Computed values

nickel monosilicide [Pnma, no. 62], Pt randomly substituted for Ni, 6.2 defects per 100 lattice sites, i.e. 12% of the Ni sublattice, static lattice, directionally averaged | r2SCAN + Kubo-Greenwood on PBEsol geometries (remark: not checked against measurements) | residual resistivity: 12.5 μΩ cm | residual resistivity per defect concentration: 2.0 μΩ cm per % of sites
ruthenium aluminide [Pm3̄m, no. 221], disorder due to antisite defects, S_LRO = 0.51, versus 1 for the ordered crystal and 0 for random site occupancy, static ions, orientational average | r2SCAN + Kubo-Greenwood on PBEsol geometries (remark: not checked against measurements; run without spin, though such a defect may be magnetic) | residual resistivity: 239 μΩ cm
calcium monosilicide [Cmcm, no. 63], random distribution of calcium vacancies, 6.2 defects per 100 lattice sites, i.e. 12% of the Ca sublattice, static lattice, directionally averaged | LDA + Kubo-Greenwood on PBEsol geometries (remark: not checked against measurements; the host has few or slow carriers, so it may be off severalfold) | residual resistivity: 178 μΩ cm | residual resistivity per defect concentration: 28 μΩ cm per % of sites
iridium monosilicide [Pnma, no. 62], disorder due to antisite defects, S_LRO = 0.90, versus 1 for the ordered crystal and 0 for random site occupancy, static ions, orientational average | r2SCAN + Kubo-Greenwood on PBEsol geometries (remark: not checked against measurements; part may come from the host's own distortion; a cell changed shape, which a film might not allow) | residual resistivity: 244 μΩ cm
cobalt aluminide [Pm3̄m, no. 221], random distribution of cobalt vacancies, 2.8 defects per 100 lattice sites, i.e. 6% of the Co sublattice, static lattice, directionally averaged | LDA + Kubo-Greenwood on PBEsol geometries (remark: not checked against measurements; the extrapolation to zero broadening is over 20% unsure) | residual resistivity: 40.6 μΩ cm | residual resistivity per defect concentration: 14 μΩ cm per % of sites
Co [P63/mmc], randomly placed Si atoms on Co sites, 6.2 per 100 lattice sites, begun with parallel moments, atoms at rest, averaged over directions, two spin channels in parallel | PBEsol + Kubo-Greenwood (remark: not checked against measurements; spin mixing could raise it) | residual resistivity: 23.7 μΩ cm | residual resistivity per defect concentration: 3.8 μΩ cm per % of sites
trimolybdenum silicide [Pm3̄n, no. 223], Mo randomly substituted for Si, 3.1 defects per 100 lattice sites, i.e. 12% of the Si sublattice, static lattice, directionally averaged | r2SCAN + Kubo-Greenwood on PBEsol geometries (remark: not checked against measurements) | residual resistivity: 58.1 μΩ cm | residual resistivity per defect concentration: 19 μΩ cm per % of sites
dimolybdenum nitride [I4₁/amd, no. 141], H randomly substituted for N, 3.1 defects per 100 lattice sites, i.e. 9% of the N sublattice, static lattice, directionally averaged | r2SCAN + Kubo-Greenwood on PBEsol geometries (remark: not checked against measurements; the perfect host distorts too; even the perfect host changes shape in PBEsol, so it may not keep this structure) | residual resistivity: 47.4 μΩ cm | residual resistivity per defect concentration: 15 μΩ cm per % of sites
amorphous Ta54Al36C10, melt-quenched, atoms at rest | LDA + Kubo-Greenwood on PBEsol geometries (remark: the same calculation in r2SCAN missed its lab check on glasses; a learned potential made the glass) | residual resistivity: 182 μΩ cm
Mo₃Al [Pm3̄n, no. 223], Mo randomly substituted for Al, 12.0 defects per 100 lattice sites, i.e. 48% of the Al sublattice, static lattice, directionally averaged | LDA + Kubo-Greenwood on PBEsol geometries (remark: not checked against measurements) | residual resistivity: 78.8 μΩ cm | residual resistivity per defect concentration: 6.6 μΩ cm per % of sites
nickel disilicide [Fm3̄m, no. 225], Ni randomly substituted for Si, 2.9 defects per 100 lattice sites, i.e. 4% of the Si sublattice, static lattice, directionally averaged | r2SCAN + Kubo-Greenwood on PBEsol geometries (remark: not checked against measurements) | residual resistivity: 31.8 μΩ cm | residual resistivity per defect concentration: 11 μΩ cm per % of sites
Al3Nb [I4/mmm], antisite disorder, D022 structure, long-range order parameter 0.00, where 1 is ordered and 0 random, atoms at rest, averaged over directions | PBEsol + Kubo-Greenwood (remark: not checked against measurements; a cell changed shape, which a film might not allow) | residual resistivity: 127 μΩ cm
Ta2Si [I4/mcm], randomly placed Si vacancies, 6.2 per 100 lattice sites, or 19% of the Si sites, atoms at rest, averaged over directions | r2SCAN + Kubo-Greenwood on PBEsol geometries (remark: not checked against measurements; spin-orbit coupling, which is left out, would probably raise it) | residual resistivity: 104 μΩ cm | residual resistivity per defect concentration: 17 μΩ cm per % of sites
molybdenum [Im3̄m, no. 229], boron atoms inserted at random interstitial positions, c = 6.0/100 per lattice site, no phonons, direction-averaged | r2SCAN + Kubo-Greenwood on PBEsol geometries (remark: not checked against measurements) | residual resistivity: 32.3 μΩ cm | residual resistivity per defect concentration: 5.4 μΩ cm per % of sites
zirconium trialuminide [Pm3̄m, no. 221], random distribution of zirconium vacancies, 5.8 defects per 100 lattice sites, i.e. 23% of the Zr sublattice, static lattice, directionally averaged | r2SCAN + Kubo-Greenwood on PBEsol geometries (remark: not checked against measurements) | residual resistivity: 86.7 μΩ cm | residual resistivity per defect concentration: 15 μΩ cm per % of sites
a-Ta₅₄Si₃₆C₁₀, melt-quenched, static structure | LDA + Kubo-Greenwood on PBEsol geometries (remark: the same calculation in r2SCAN missed its lab check on glasses; a learned potential made the glass) | residual resistivity: 176 μΩ cm